DFT results

formula	symmetry	system	theory	remark	result
ScF3(100) surface at a six-coordinate site	-	reaction Sc* + 3 F* + 2 PMe3(g) → Sc vacancy + ScF3(PMe3)2(g) at a top Sc atom (originally bonded to 6 F), 1.62 nm² cell	RPBE//r²SCAN+rVV10	not checked against measurements; includes a rearrangement of the surface; the vacancy's form may be peculiar to r2SCAN+rVV10	overall reaction energy per atom removed 2.65 eV
Ge(111), with one H on each top Ge atom	-	etch step (*Ge)2GeH2 → the surface without it + GeH2(g) (GeH2 leaving; once the site has reacted with 1 H2), 1.25 nm² cell	HSE06-D3(BJ)//r²SCAN+rVV10	r2SCAN+rVV10 missed its lab check on barriers; a lower path may exist; includes the relief of any strain from the step before; no saddle was found	activation barrier 3.63 eV
amorphous In-Zn oxide (In:Zn = 1:5)	-	O atom (bonded to 4 Zn; 2.98 Å from the defect) at interstitial H (charge +1; as a hydroxyl; nearest metals Zn at 2.3 Å, Zn at 2.4 Å, Zn at 2.5 Å, Zn at 2.6 Å and Zn at 3.1 Å)	r2SCAN meta-GGA	such values missed their lab check; a learned potential made the glass	quadrupole coupling C_Q of ¹⁷O 2.63 MHz; field-gradient asymmetry η 0.44
monoclinic HfO2	P21/c	N on O's site next to interstitial Li, charge -1, spin 1/2, on the O site with 4 Hf at a mean 2.20 Å, about C1 symmetry, nucleus: O with 1 Li at 2.03 Å and 4 Hf at 2.14 to 2.30 Å, 3.93 Å from the atom with the most spin	PBEsol on HSE06 geometries	this charge is never the stable one	isotropic ¹⁷O hyperfine coupling a -4.38 MHz; axial ¹⁷O hyperfine coupling b (A∥ = a + 2b) -3.58 MHz; quadrupole coupling eQVzz/h of ¹⁷O 0.96 MHz; net spin on the atom (in its Voronoi cell) 0.030 electrons
clean (110) surface of RuAl	-	surface Ru atom (bonded to 6 Al and 4 Ru, and to Ru of the adsorbate; 0.1 Å above the adsorbate-free surface's top heavy atom; Ru-Al 2.56 to 2.66 Å, Ru-Ru 2.97 to 3.07 Å, Ru-adsorbate Ru 2.35 Å) beside intact adsorbed (benzene)(1,3-cyclohexadiene)ruthenium, coverage 1.00 per nm²	RPBE ΔSCF on r²SCAN+rVV10 geometries	its lab check passed, but had no case like this; partly dissociated, with a bond stretched by over 18%; its calibration, in a metal, may not carry over; at best metastable, as a reacted form is lower	core-level Ru 3d5/2 binding energy (from the Fermi level, calibrated to one measured line) 279.09 eV
reaction SiH3N(CH3)2* → SiH2N(CH3)2* + H* on Ni/Si-terminated NiSi(111) with 1.9 dmap (1-dimethylamino-2-propoxide) per nm² preadsorbed	-	1.54 nm² cell, dmap: 1-dimethylamino-2-propoxide	r²SCAN+rVV10//rev-vdW-DF2	the same calculation in rev-vdW-DF2 missed its lab check on clean surfaces' barriers; the layer has a lower arrangement that the search missed; it binds differently on the clean surface; the clean surface's cell may differ in width; the clean surface's value is doubtful	energy of the transition state less that on the clean surface, both relative to the gas 0.22 eV
CH2CHCC* → CHCHCC* + H* on the Al-terminated Ni2Al3(10-11) surface	-	-	optB88-vdW//rev-vdW-DF2	not checked against measurements	reaction energy (each species adsorbed separately) 0.20 eV
BAs (F-43m) with Be on 6.25% of the B sites (2.3×10²¹ cm⁻³)	-	periodic array of neutral dopants, at the undoped r2SCAN lattice, no spin-orbit coupling	TASK on r²SCAN geometries	the same calculation in HSE06 missed its lab check	calculated change in the band gap (undoped host with as many holes in jellium) 0.039 eV; optical effective mass (undoped host with as many holes in jellium) 0.343 m_e; unscreened plasma energy (undoped host with as many holes in jellium) 3.03 eV
amorphous indium gallium zinc oxide with an atomic ratio of In:Ga:Zn = 10:1:1	-	Zn atom (bonded to 4 O; to 5 O without the defect; 2.93 Å from the defect) at an O vacancy (charge +2; the missing O was bonded to 2 In and 1 Ga; nearest metals Ga at 1.3 Å, In at 2.4 Å, In at 2.5 Å, Zn at 2.9 Å and In at 3.3 Å)	LAK on r²SCAN geometries	such values missed their lab check; a learned potential made the glass; includes a lasting rearrangement of the glass	quadrupole coupling C_Q of ⁶⁷Zn 15.6 MHz
the gas-phase protolysis Ti(CH3)Cl3 + HN(CH3)2 → Ti(N(CH3)2)Cl3 + CH4	-	-	PBE0-D3(BJ)//ωB97X-D3(BJ)	the same calculation in ωB97M-V missed its lab check on activation energies	activation enthalpy at 298 K (from separated reactants, singlet path) 38.6 kJ/mol
reaction 4/15 Ti5Si3(s) + TiF4(g) → 1/5 Ti5Si4(s) + 4/3 TiF3(s)	-	-	rev-vdW-DF2	this method missed its lab check, putting depositions too far uphill	electronic reaction energy -1.54 eV; reaction free energy with each gas at 1 bar (200 °C) -0.58 eV; reaction free energy with each gas at 1 bar (300 °C) -0.39 eV; reaction free energy with each gas at 1 bar (400 °C) -0.20 eV
NH2NH(ads) on CH2CHCH2-precovered Rh(211) with a CH2CHCH2 areal density of 2.8 × 10^14 cm⁻²	-	1.07 nm² cell	r²SCAN+rVV10//rev-vdW-DF2	the same calculation in rev-vdW-DF2 missed its lab check on clean surfaces; the layer rearranges into a higher form than its reference, and a lower one may exist; the slab's lower magnetic state isn't used	formation energy (against NH3(g) and H2(g)) 0.82 eV; change in adsorption energy from the clean surface (positive if weaker) 0.53 eV
amorphous gallium-zinc oxide (5:1 Ga:Zn)	-	O atom (bonded to 3 Ga; 3.26 Å from the defect) at an O vacancy holding two H (charge 0; as two H on metals; the missing O was bonded to 3 Ga; nearest metals Ga at 1.7 Å, Ga at 1.9 Å, Ga at 2.3 Å, Ga at 3.3 Å and Ga at 3.4 Å)	LAK on r²SCAN geometries	such values missed their lab check; a learned potential made the glass	quadrupole coupling C_Q of ¹⁷O 6.11 MHz
the reaction cyclo[CCCHCH(O)CHCH]* → cyclo[CCCHCCH(O)CH]* + H* on Ir(100)	-	-	r²SCAN+rVV10//rev-vdW-DF2	not checked against measurements	reaction energy (each species adsorbed separately) 0.93 eV
dissociative attachment process e + SeH(NiPr2) → H⁻ + Se(NiPr2) in the gas phase	-	-	ωB97M-V//ωB97X-D3(BJ)	not checked against measurements	thermochemical threshold energy at 0 K 1.83 eV
a-Ta45N30O25	-	melt-quenched	LDA on PBEsol geometries	a learned potential made the glass	density of states at the Fermi level 0.28 states/(eV atom)